crystal & symmetry & case & method & remark & result \\
\hline
(101) surface of α-cristobalite SiO$_2$ with 4.9 Q³ silanols/nm² & - & band of the bend of OH bonded to Si (mixed with the Si-O stretch of OH bonded to Si; motion of the slab's own bonds; the higher in wavenumber of 2 such; one mode per cell) at the reacting site before the step O-MoOCl3* + NH3 → O-MoOCl2(NH2)* + HCl (earlier: MoOCl4 binds at O-H and loses Cl as HCl), 1.6 nm² cell & r2SCAN+rVV10 & - & share of the named motion in the band 40 % \\
A-lanthanum oxide & - & Ge dopant on a La site (GeLa), charge -2, spin 1/2, about C1 symmetry & PBEsol on HSE06 geometries & this charge is never the stable one & net spin on all the Ge atoms 0.43 electrons; net spin on all the La atoms 0.21 electrons; net spin on all the O atoms 0.36 electrons \\
HfO$_2$/Si(001) & - & O atom (bonded to 2 Hf at 1.85 to 2.07 Å with an angle of 126°; 4.2 Å from the defect's centre; 2.5 Å into the amorphous HfO2 from the interface) at an O vacancy (charge +2; 3.2 Å into the amorphous HfO2 from the interface) in a stack & HSE06 & one small model of the interface & intrinsic-atomic-orbital (IAO) charge of O (ground state) -0.69 e \\
an extra Ti atom in silicon-rich hydrogenated amorphous silicon nitride (SiN:H) with 13% H & - & charge +1, Fermi level at mid-gap, mean over cells' lowest sites & r2SCAN+rVV10 on r2SCAN geometries & not checked against measurements; the glass is a bond-switching model & solution energy (against bulk Ti) 0.51 eV; solution energy (against a free Ti atom) -4.37 eV \\
conversion of [WO$_3$(OH)]⁻ and C$_6$H$_6$O$_3$ into [WO$_2$(C$_6$H$_5$O$_3$)(OH)$_2$]⁻ in water & - & ligand, in any protonation state: maltolate & ωB97M-V/SMD//B3LYP-D4 with no outer waters & not checked against measurements, and ωB97M-V/SMD's mean absolute error on binding constants is 9.3 log units & log10 of the equilibrium constant at 25 °C 3.0; standard Gibbs energy of reaction at 25 °C -17.1 kJ/mol \\
adsorbed SiH$_3$Cl → adsorbed SiH$_3$ + adsorbed Cl on Co/Si-terminated CoSi(100) bearing 1.3 iPr-amd ligands per nm² & - & 1.56 nm² cell, iPr-amd: N,N'-diisopropylacetamidinate & rev-vdW-DF2 & this method missed its lab check on clean surfaces' barriers; it may split as it lands; the barrier may be too high, as the path starts above the reactants' lowest state & activation barrier from the adsorbed reactant 0.59 eV \\
antipolar orthorhombic (Pbca) ZrO2 with Al on 12.5% of the cation sites and compensating vacancies on 3.12% of the O sites, with the dopants clustered on neighbouring sites & - & stress-free, Zr28Al4O62 cell & LDA & not checked against measurements & theoretical band gap (counting any defect levels) 3.6 eV \\
adsorbate-free Cu (111) facet & - & C atom (bonded to O and 2 Co; one of 2 alike) of intact adsorbed Co2(CO)8, coverage 1.14 per nm² & RPBE ΔSCF on r2SCAN+rVV10 geometries & not checked against measurements; at best metastable, as a reacted form is lower & core-level C 1s binding-energy shift (relative to C bonded to O and 2 Co in gaseous Co2(CO)8, after adding the adsorbate-free surface's work function) -2.60 eV \\
interstitial hydrogen close to the interface between Al$_2$SiO$_5$ and GaN(0001) & - & 5.0 Å into the amorphous Al2SiO5 from interface 1, the Ga face, (0001), of GaN against Al2SiO5, bonded to 1 O at charge +1, bonded to 1 Si at charge -1 & HSE06 & one site in one model & net spin moment (charge state -1) 0.00 μB; length of the H atom's shortest bond, to Si (charge state -1) 1.437 Å; intrinsic atomic orbital (IAO) charge of the H atom (charge state -1) -0.09 e \\
monoclinic gallium oxide & - & N–Li defect pair (N$_{\mathrm{O}}$–Li$_{\mathrm{i}}$), charge +1, spin 1/2, on the O site with 3 Ga at a mean 1.87 Å, about C1 symmetry, nucleus: Ga with 3 O at 1.83 to 1.86 Å and 1 N at 1.89 Å, 1.89 Å from the atom with the most spin & DD-PBE0 on HSE06 geometries & the isotropic part lacks core polarization & isotropic ⁶⁹Ga hyperfine coupling a -125 MHz; axial ⁶⁹Ga hyperfine coupling b (A∥ = a + 2b) 2.94 MHz \\
reaction Ir(CH2CHCHCH2)(Cp)* → Ir(CH2CHCCH2)(Cp)* + H* on Ir(111) precovered with 7.4 O per nm² & - & 1.61 nm² cell & optB88-vdW//rev-vdW-DF2 & the same calculation in rev-vdW-DF2 missed its lab check on clean surfaces' barriers & activation barrier from the adsorbed reactant 0.55 eV; energy of the transition state less that on the clean surface, both relative to the gas 0.06 eV \\
NF$_3$ on clean MgO(100) & - & coverage 0.71 per nm², intact & r2SCAN+rVV10 & at best metastable, as a reacted form is lower in r2SCAN+rVV10 & shortest bond from adsorbate N to surface Mg 2.49 Å; largest change in F-N bond length on adsorption -0.005 Å \\
rutile tin dioxide & P4$_2$/mnm, no. 136 & Ni dopant on a Sn site (NiSn), charge -2, spin 1, about D2h symmetry, nucleus: O with 2 Sn at 1.99 to 2.01 Å and 1 Ni at 2.09 Å, 2.09 Å from the atom with the most spin, mean of 4 alike & HSE06 & - & isotropic ¹⁷O hyperfine coupling a -22.4 MHz; axial ¹⁷O hyperfine coupling b (A∥ = a + 2b) -3.62 MHz; quadrupole coupling eQVzz/h of ¹⁷O 6.18 MHz; field-gradient asymmetry η 0.78; net spin on the atom (in its Voronoi cell) 0.034 electrons; net s spin on the atom (in its PAW sphere) 0.005 electrons \\
Ti$_2$AlC & P6$_3$/mmc, no. 194 & In dopant on a C site (InC) & r2SCAN & not checked against measurements & solution energy (against bulk In and diamond) 8.07 eV \\
fivefold site of GaF$_3$(01$\bar{1}$2) & - & ligand transfer F* + SiCl4 → Cl* + SiFCl3, which hands Cl to a top Ga atom (originally bonded to 5 F; already with 2 Cl in place of as many F), 2.01 nm² cell & rev-vdW-DF2//r2SCAN+rVV10 & not checked against measurements; other bonds change too & reaction energy (from the separated reactants to the adsorbed products, before desorption) -0.77 eV \\
bare Ta(110) & - & Al atom (in C5H12AlO; bonded to O and 2 C, and to 2 Ta of the surface) of reacted AlMe2(OiPr) (split into C5H12AlO (on Ta) and H (on Ta)), coverage 0.81 per nm² & r2SCAN on r2SCAN+rVV10 geometries & other products may be lower & Bader charge of Al (ground state) 1.62 e; Bader charge of Al (with the core hole, counting its charge) 1.17 e; adsorbate's gain of Bader electrons with the core hole (which overstates the charge transfer) 1.12 \\
AlSb (F-43m) with Sn on 6.25% of the Al sites (1.1×10²¹ cm⁻³) & - & periodic array of neutral dopants, at the undoped r2SCAN+rVV10 lattice, site symmetry -43m & r2SCAN & not checked against measurements; the moment in the relaxation may come from a coarse k-mesh & magnetic moment per dopant 0.68 μB \\
Ta(CH$_3$O)$_5$(NH$_2$)*-to-Ta(CH$_3$OH)(CH$_3$O)$_4$(NH)* step on an ε-TaN(10$\bar{1}$1) slab terminated by N atoms & - & - & harmonic transition-state theory on r2SCAN+rVV10//rev-vdW-DF2 & the same calculation in rev-vdW-DF2 missed its lab check on barriers; the barrier may be far too high, as the path may not begin at the reactant's lowest pose; only an estimate, as no saddle converged & log10 of the forward rate constant in s⁻¹ (200 °C) 5.7; log10 of the forward rate constant in s⁻¹ (300 °C) 7.3; log10 of the forward rate constant in s⁻¹ (400 °C) 8.4; log10 of the backward rate constant in s⁻¹ (300 °C) 7.4 \\
Ge (germanium) & - & substitutional Pd dopant (PdGe), in its lowest form at each charge & HSE06 & - & relaxation volume (charge +1, Fermi level at the valence band top) -0.5 Å³; relaxation volume (charge +1, Fermi level at the conduction band bottom) 7.6 Å³; slope of the formation energy with tensile biaxial strain in the (001) plane (charge +1, Fermi level at the valence band top, minimum over orientations) -33 meV/%; slope of the formation energy with tensile biaxial strain in the (001) plane (charge +1, Fermi level at the valence band top, maximum over orientations) 28 meV/%; slope of the formation energy with tensile strain under uniaxial stress along [110] (charge +1, Fermi level at the valence band top, minimum over orientations) -60 meV/%; slope of the formation energy with tensile strain under uniaxial stress along [110] (charge +1, Fermi level at the valence band top, maximum over orientations) 28 meV/% \\
Si3N4 on the polar faces of GaN & - & N atom (bonded to 2 Si at 1.73 to 1.76 Å and 1 Ga at 1.98 Å; 0.0 Å from the defect's centre; 1.3 Å into the amorphous Si3N4 from the interface at the Ga face (0001) of GaN) at an N dangling bond (backed by two Si and one Ga) (charge +1; 1.3 Å into the amorphous Si3N4 from the interface at the Ga face (0001) of GaN) in a stack & r2SCAN ΔSCF on HSE06 geometries & atoms' shifts narrowly missed their lab check; one small model of the interface; includes a wider rearrangement of the stack; includes this model's interface dipole & core-level N 1s binding-energy shift (relative to the mean line inside the GaN without the defect) 0.38 eV \\
W$_5$Si$_3$ (pentatungsten trisilicide) & I4/mcm, no. 140 & W5Si3-type structure, in shear on (010) along [001], other stresses relaxed & r2SCAN & - & volume change (at 1.4% shear strain) 0.0 %; volume change (at 3.5% shear strain) 0.1 %; volume change (at 7% shear strain) 0.3 %; volume change (at 10.5% shear strain) 0.6 %; volume change (at 14% shear strain) 1.0 %; volume change (at 17.5% shear strain) 1.5 % \\
cubic Y2O3 & Ia-3 & interstitial H next to interstitial H, charge 0, C1 symmetry, local vibrational mode: the 2nd highest of 6 & r2SCAN & the structure may be metastable in r2SCAN & isotope shift of the harmonic wavenumber (D in place of H at both of the defect's H) -351.9 cm-1; harmonic H/D wavenumber ratio (D in place of H at both of the defect's H) 1.399 \\
monoclinic hafnium oxide & - & S–vacancy defect pair (SO–VHf), charge -1, spin 1/2, on the O site with 3 Hf at a mean 2.08 Å, about C1 symmetry, nucleus: S with 1 O at 1.61 Å and 2 Hf at 2.77 to 3.30 Å, part of the defect and with the most spin & r2SCAN on HSE06 geometries & this charge is never the stable one; the isotropic part lacks core polarization & isotropic ³³S hyperfine coupling a 67.8 MHz; axial ³³S hyperfine coupling b (A∥ = a + 2b) 69.7 MHz \\
amorphous 4:2:3 indium-gallium-zinc oxide & - & In atom (bonded to 4 O; to 5 O without the defect; 2.28 Å from the defect) at an O vacancy with one H 2.2 Å away (charge -1; as H on metal; the missing O was bonded to 2 In and 2 Ga; the metals nearest to the vacant site are In at 1.5 Å, Zn at 1.7 Å, In at 2.3 Å, Ga at 2.8 Å and Ga at 3.7 Å) & r2SCAN & not checked against measurements; a learned potential made the glass; metals trap two of the electrons, and in HSE06 such forms are almost never as stable as charge +1; without the cell's charged background, about 0.2 eV higher per unit of positive charge; with the core hole its sign may differ & initial-state In 1s binding-energy shift (relative to its element's mean in the defect-free film) 0.51 eV; initial-state In 1s binding-energy shift (relative to the same atom without the defect) 0.44 eV \\
F at the coherent Σ3 (112)[1$\bar{1}$0] twin STGB of W (bcc) & - & substituting for W, 8.13 solute atoms per nm² & r2SCAN & the solute changed the boundary's structure & shortest F-W distance 2.16 Å; shortest F-F distance 2.74 Å; Bader charge of the F solute -0.79 e; expansion normal to the boundary, relative to the clean one -0.41 Å \\
AlN (aluminum nitride) & - & Y–vacancy defect pair (YAl–VN), charge 0, spin 1/2, about Cs symmetry, nucleus: Al with 3 N at 1.87 to 1.92 Å, 2.93 Å from the atom with the most spin & r2SCAN on HSE06 geometries & the isotropic part lacks core polarization & isotropic ²⁷Al hyperfine coupling a 294 MHz; axial ²⁷Al hyperfine coupling b (A∥ = a + 2b) 24.8 MHz \\
GaP (gallium phosphide) & - & Si dopant on a P site (SiP), charge 0, spin 1/2, about Cs symmetry, nucleus: Ga with 3 P at 2.34 to 2.36 Å and 1 Si at 2.45 Å, 2.45 Å from the atom with the most spin & DD-PBE0 on HSE06 geometries & probably depends on the cell's size; sensitive to the k-mesh & net spin on the atom (in its Voronoi cell) 0.080 electrons \\
first-order saddle point on the gas-phase protolysis pathway from HfCl$_4$ + CH$_3$CH$_2$OH to Hf(CH$_3$CH$_2$O)Cl$_3$ + HCl & - & singlet path & ωB97X-D3(BJ) & - & magnitude of the imaginary frequency 345 cm-1; total Hirshfeld charge on the first reactant's atoms -0.04 e \\
bare (110)-oriented Mo & - & band of the rock of CH3 bonded to C (mixed with the twist of CH2 bonded to C and three Mo; the lower in wavenumber of 2 such; one mode per cell) at the reacting site before the step Et* + H* → C2H6 (earlier: C2H6 dissociates at a bond to H), 1.1 nm² cell & rev-vdW-DF2 & such values missed their lab check in r2SCAN+rVV10 & harmonic wavenumber 922 cm-1 \\
one Sc atom on free-standing monolayer 1T-PtS2 with two S vacancies, one in each face and as close as they can be & - & - & RPBE on r2SCAN+rVV10 geometries & not checked against measurements; the empty opening is metastable; a trap on the path costs more to leave; leaving the opening costs more & barrier to pass through the sheet from where it lands 0.54 eV \\
α-Al$_2$O$_3$ (0001) (hydroxylated, bridging OH: 15.3 nm⁻²) & - & surface O atom (bonded to 2 Al, and to Si of the adsorbate; 0.1 Å above the adsorbate-free surface's top heavy atom; one of 2 alike) beside the adsorbed product of the step O-H* + O-Si(SiCl3)Cl2* → (O)2Si(SiCl3)Cl* + HCl (earlier: Si2Cl6 binds at O-H and loses Cl as HCl; SiCl3 = trichlorosilyl), coverage 0.73 per nm² & r2SCAN on r2SCAN+rVV10 geometries & the product may have lower forms & Bader charge of O (ground state) -1.63 e; Bader charge of O (with the core hole, counting its charge) -0.94 e; range of the initial-state O 1s shifts over the like atoms (highest less lowest) 0.13 eV \\
reaction Al(CH3)2Cl* → Al(CH3)2* + Cl* on Al-terminated γ-TiAl(110) precovered with 7.3 Br per nm² & - & 1.37 nm² cell & r2SCAN+rVV10//rev-vdW-DF2 & the same calculation in rev-vdW-DF2 missed its lab check on clean surfaces' barriers; the layer has a lower arrangement that the search missed; the surface itself rearranges; may include a further rebuilding of the surface; the slab's lower magnetic state isn't used; it binds differently on the clean surface & energy of the transition state less that on the clean surface, both relative to the gas 0.56 eV \\